Task: estimate the rVV10 result for C2Cl4N3P (space group Cmcm) (-0.5% biaxial strain in the (001) plane).
Answer: hole effective mass (harmonic mean over directions) 1.619 m₀, E_strain 0.134 meV per atom and average in-plane stress (σxx + σyy)/2 (tensile > 0) -0.229 GPa

Task: estimate the optPBE-vdW result for D024 ZrPd3 (space group P63/mmc).
Answer: D(E) averaged from about 0.4 eV below to about 0.4 eV above EF 0.220 states/eV per atom

Q: What does LDA give for ZnSbP (space group P3m1)?
A: The cell volume per atom is 19.3 Å³ per atom.

Q: What does r2SCAN give for ordered Zr0.2Ti0.8N (space group I4/mmm)?
A: The bulk modulus K is 280 GPa.

Q: What does r2SCAN give for ReCl6 (space group P-31m)?
A: The calculated VBM–CBM gap is 0.00 eV.

Q: What does MACE-MPA-0 (machine-learned potential) give for ScBi2FeO6 (space group R-3)?
A: The Hill shear modulus is 51.53 GPa, the VRH-averaged elastic modulus E is 131.3 GPa, the elastic tensor component C11 is 221.2 GPa, the elastic tensor component C12 is 108.2 GPa, the elastic tensor component C13 is 35.92 GPa and the elastic tensor component C33 is 129.3 GPa.

Q: What does LDA give for Ti6In2N (space group P4/mmm)?
A: The D(E) averaged from about 0.2 eV below to about 0.2 eV above EF is 1.250 states/eV per atom.

Task: estimate the LDA result for CH4N2Te (space group Pnma).
Answer: CBM effective mass 1.15 m₀

Task: estimate the r2SCAN result for Pb2Cd2HgSe5 (space group Cm).
Answer: E_form -0.52 eV atom⁻¹

Task: estimate the r2SCAN0 result for Rb2SiH6 (space group Fm-3m) (under biaxial strain of -2% in the (111) plane).
Answer: cell volume per atom 14.3 Å³ per atom

Task: estimate the HSE06+BSE result for PbSnO3 (space group C2/m) (under biaxial strain of +1.5% in the (001) plane).
Answer: lowest direct exciton binding energy 0.434 eV and n at 589 nm including e–h interaction 2.470

Task: estimate the PBEsol result for Co9Se8 (space group Fm-3m).
Answer: lattice parameter along the a axis 10.16 Å, mass per unit volume 7.367 g cm⁻³ and nearest-neighbor distance averaged over all atoms 2.257 Å
In experiments on it, a = 10.431 Å (Co9S8 type).